Compound & Space group & Case & Functional & Remark & Highest phonon wavenumber at q = 0 (without LO–TO splitting) [cm^-1] \\
\hline
CuAl & #221 & (001)-plane biaxial strain: +1.6% & EAM (force field) & without LO-TO splitting & 381 \\